First-principles data

| crystal | space group | functional | remark | net magnetic moment [μB/atom] |
|---|---|---|---|---|
| Tb2PtAl6Si4 | R-3m | r2SCAN meta-GGA | 4f moments left out | 0.00 |